With rev-vdW-DF2, we obtain for AlH(CH₃)₂ adsorbed on the CH₂CHCH₂-precovered (2.9 nm⁻²), Al/Ir-terminated IrAl(110) surface (A = 1.02 nm²) a shortest adsorbate-to-substrate Al–Ir bond distance of 2.52 Å, a minimum Al(ads)-Al(surf) bond distance of 3.04 Å, a shortest adsorbate-to-substrate H–Ir bond distance of 1.65 Å, a longest Al–C bond in the adsorbed species of 2.00 Å and a length of the Al–H bond in the adsorbed state of 2.03 Å.